First-principles data

Cu2CdSiSe4 (space group Pmn2_1)
functional: DFT (r2SCAN)
bandgap temperature coefficient dE_g/dT at room temperature: -0.24 meV/K
band gap ZPR: -59 meV
ΔE_g at room temperature relative to the static-lattice gap: -104 meV
thermal shift of the energy gap on going from 0 to 300 K: -45 meV
average electronic contribution to the dielectric constant: 8.20

Na3In(PO4)2 (space group C2/m)
functional: DFT (r2SCAN)
(∂E_g/∂T)_V at room temperature: -1.24 meV/K
constant-volume zero-point band-gap renormalisation: -632 meV
phonon-induced band gap shift at room temperature (fixed lattice, including zero-point motion): -858 meV

NaYP2S6 (space group P-1)
functional: DFT (r2SCAN)
bandgap temperature coefficient dE_g/dT at room temperature: -1.00 meV/K
band gap ZPR: -250 meV
ΔE_g at room temperature relative to the static-lattice gap: -446 meV
thermal shift of the energy gap on going from 0 to 300 K: -196 meV
average electronic contribution to the dielectric constant: 4.90

Cu2ZnSiTe2S2 (space group C2)
functional: DFT (r2SCAN)
slope of E_g(T) at room temperature from lattice expansion alone: -0.09 meV/K
implicit (lattice dilation) part of the zero-point bandgap correction: -21 meV
ΔE_g(300 K) from thermal expansion (incl. zero-point): -34 meV

chalcopyrite CdSiAs2 (space group I-42d)
functional: DFT (r2SCAN)
bandgap temperature coefficient dE_g/dT at room temperature: -0.43 meV/K
band gap ZPR: -73 meV
ΔE_g at room temperature relative to the static-lattice gap: -161 meV
thermal shift of the energy gap on going from 0 to 300 K: -88 meV
average electronic contribution to the dielectric constant: 11.40
lab value: electronic permittivity = 11.6 (in the basal plane)

hexagonal delafossite YCuO2
functional: DFT (r2SCAN)
bandgap temperature coefficient dE_g/dT at room temperature: -0.62 meV/K
band gap ZPR: -299 meV
ΔE_g at room temperature relative to the static-lattice gap: -420 meV
thermal shift of the energy gap on going from 0 to 300 K: -121 meV
average electronic contribution to the dielectric constant: 4.60

2H-CuGaO2
functional: DFT (r2SCAN)
slope of E_g(T) at room temperature from lattice expansion alone: -0.09 meV/K
implicit (lattice dilation) part of the zero-point bandgap correction: -42 meV
ΔE_g(300 K) from thermal expansion (incl. zero-point): -54 meV

Hf3GeO8 (space group I-42m)
functional: DFT (r2SCAN)
(∂E_g/∂T)_V at room temperature: -0.88 meV/K
constant-volume zero-point band-gap renormalisation: -522 meV
phonon-induced band gap shift at room temperature (fixed lattice, including zero-point motion): -670 meV

CdZn3Se4 (space group Amm2)
functional: DFT (r2SCAN)
bandgap temperature coefficient dE_g/dT at room temperature: -0.35 meV/K
band gap ZPR: -69 meV
ΔE_g at room temperature relative to the static-lattice gap: -143 meV
thermal shift of the energy gap on going from 0 to 300 K: -74 meV
average electronic contribution to the dielectric constant: 6.50

AlN (space group F-43m)
functional: DFT (r2SCAN)
(∂E_g/∂T)_V at room temperature: -0.34 meV/K
constant-volume zero-point band-gap renormalisation: -353 meV
phonon-induced band gap shift at room temperature (fixed lattice, including zero-point motion): -405 meV

InAlP2 (space group I-42d)
functional: DFT (r2SCAN)
(∂E_g/∂T)_V at room temperature: -0.38 meV/K
constant-volume zero-point band-gap renormalisation: -79 meV
phonon-induced band gap shift at room temperature (fixed lattice, including zero-point motion): -156 meV

MgSb2O4 (space group P4_2/mbc)
functional: DFT (r2SCAN)
bandgap temperature coefficient dE_g/dT at room temperature: -0.45 meV/K
band gap ZPR: -306 meV
ΔE_g at room temperature relative to the static-lattice gap: -381 meV
thermal shift of the energy gap on going from 0 to 300 K: -75 meV
average electronic contribution to the dielectric constant: 4.20

InAlSb2 (space group I-42d)
functional: DFT (r2SCAN)
bandgap temperature coefficient dE_g/dT at room temperature: -0.39 meV/K
band gap ZPR: -53 meV
ΔE_g at room temperature relative to the static-lattice gap: -137 meV
thermal shift of the energy gap on going from 0 to 300 K: -84 meV
average electronic contribution to the dielectric constant: 12.00

YSc3O6 (space group P2_1/m)
functional: DFT (r2SCAN)
(∂E_g/∂T)_V at room temperature: -0.25 meV/K
constant-volume zero-point band-gap renormalisation: -400 meV
phonon-induced band gap shift at room temperature (fixed lattice, including zero-point motion): -425 meV

delafossite AgAlO2 (space group R-3m)
functional: DFT (r2SCAN)
slope of E_g(T) at room temperature from lattice expansion alone: -0.05 meV/K
implicit (lattice dilation) part of the zero-point bandgap correction: -28 meV
ΔE_g(300 K) from thermal expansion (incl. zero-point): -35 meV

GeSi3 (space group P-4m2)
functional: DFT (r2SCAN)
slope of E_g(T) at room temperature from lattice expansion alone: 0.03 meV/K
implicit (lattice dilation) part of the zero-point bandgap correction: 12 meV
ΔE_g(300 K) from thermal expansion (incl. zero-point): 16 meV

luzonite-type InGa3As4
functional: DFT (r2SCAN)
slope of E_g(T) at room temperature from lattice expansion alone: -0.11 meV/K
implicit (lattice dilation) part of the zero-point bandgap correction: -25 meV
ΔE_g(300 K) from thermal expansion (incl. zero-point): -41 meV

La3CuSnSe7 (space group P6_3)
functional: DFT (r2SCAN)
bandgap temperature coefficient dE_g/dT at room temperature: -0.70 meV/K
band gap ZPR: -109 meV
ΔE_g at room temperature relative to the static-lattice gap: -259 meV
thermal shift of the energy gap on going from 0 to 300 K: -150 meV
average electronic contribution to the dielectric constant: 8.10

Ga3AlO6 (space group R-3)
functional: DFT (r2SCAN)
slope of E_g(T) at room temperature from lattice expansion alone: -0.26 meV/K
implicit (lattice dilation) part of the zero-point bandgap correction: -103 meV
ΔE_g(300 K) from thermal expansion (incl. zero-point): -143 meV

Ga4SiO8 (space group C2/m)
functional: DFT (r2SCAN)
bandgap temperature coefficient dE_g/dT at room temperature: -0.80 meV/K
band gap ZPR: -678 meV
ΔE_g at room temperature relative to the static-lattice gap: -799 meV
thermal shift of the energy gap on going from 0 to 300 K: -121 meV
average electronic contribution to the dielectric constant: 3.50

Cu2SiS3 (space group Cmc2_1)
functional: DFT (r2SCAN)
bandgap temperature coefficient dE_g/dT at room temperature: -0.44 meV/K
band gap ZPR: -119 meV
ΔE_g at room temperature relative to the static-lattice gap: -197 meV
thermal shift of the energy gap on going from 0 to 300 K: -78 meV
average electronic contribution to the dielectric constant: 7.80

CuBSeS (space group Cc)
functional: DFT (r2SCAN)
bandgap temperature coefficient dE_g/dT at room temperature: -0.06 meV/K
band gap ZPR: -53 meV
ΔE_g at room temperature relative to the static-lattice gap: -58 meV
thermal shift of the energy gap on going from 0 to 300 K: -5 meV
average electronic contribution to the dielectric constant: 8.40

BaSi7P10 (space group P1)
functional: DFT (r2SCAN)
bandgap temperature coefficient dE_g/dT at room temperature: -0.32 meV/K
band gap ZPR: -75 meV
ΔE_g at room temperature relative to the static-lattice gap: -135 meV
thermal shift of the energy gap on going from 0 to 300 K: -60 meV
average electronic contribution to the dielectric constant: 10.00

low-BaSi2O5
functional: DFT (r2SCAN)
slope of E_g(T) at room temperature from lattice expansion alone: -0.18 meV/K
implicit (lattice dilation) part of the zero-point bandgap correction: -32 meV
ΔE_g(300 K) from thermal expansion (incl. zero-point): -70 meV

CdGeP2 chalcopyrite
functional: DFT (r2SCAN)
slope of E_g(T) at room temperature from lattice expansion alone: -0.09 meV/K
implicit (lattice dilation) part of the zero-point bandgap correction: -32 meV
ΔE_g(300 K) from thermal expansion (incl. zero-point): -44 meV

wurtzite-derived Zn2PN3
functional: DFT (r2SCAN)
(∂E_g/∂T)_V at room temperature: -0.37 meV/K
constant-volume zero-point band-gap renormalisation: -270 meV
phonon-induced band gap shift at room temperature (fixed lattice, including zero-point motion): -329 meV

chalcopyrite CuBSe2 (space group I-42d)
functional: DFT (r2SCAN)
bandgap temperature coefficient dE_g/dT at room temperature: -0.20 meV/K
band gap ZPR: -65 meV
ΔE_g at room temperature relative to the static-lattice gap: -103 meV
thermal shift of the energy gap on going from 0 to 300 K: -38 meV
average electronic contribution to the dielectric constant: 8.80

Mg3CdSe4 (space group P-43m)
functional: DFT (r2SCAN)
(∂E_g/∂T)_V at room temperature: -0.71 meV/K
constant-volume zero-point band-gap renormalisation: -125 meV
phonon-induced band gap shift at room temperature (fixed lattice, including zero-point motion): -280 meV

B1 BaO
functional: DFT (r2SCAN)
bandgap temperature coefficient dE_g/dT at room temperature: 0.04 meV/K
band gap ZPR: -274 meV
ΔE_g at room temperature relative to the static-lattice gap: -225 meV
thermal shift of the energy gap on going from 0 to 300 K: 49 meV
average electronic contribution to the dielectric constant: 3.90
lab value: electronic permittivity = 4 (298 K)

zincblende GaP
functional: DFT (r2SCAN)
(∂E_g/∂T)_V at room temperature: -0.34 meV/K
constant-volume zero-point band-gap renormalisation: -68 meV
phonon-induced band gap shift at room temperature (fixed lattice, including zero-point motion): -134 meV

InGa7As8 (space group F-43m)
functional: DFT (r2SCAN)
bandgap temperature coefficient dE_g/dT at room temperature: -0.33 meV/K
band gap ZPR: -57 meV
ΔE_g at room temperature relative to the static-lattice gap: -122 meV
thermal shift of the energy gap on going from 0 to 300 K: -65 meV
average electronic contribution to the dielectric constant: 12.00

Th3P4 (space group I-43d)
functional: DFT (r2SCAN)
(∂E_g/∂T)_V at room temperature: -0.12 meV/K
constant-volume zero-point band-gap renormalisation: -38 meV
phonon-induced band gap shift at room temperature (fixed lattice, including zero-point motion): -61 meV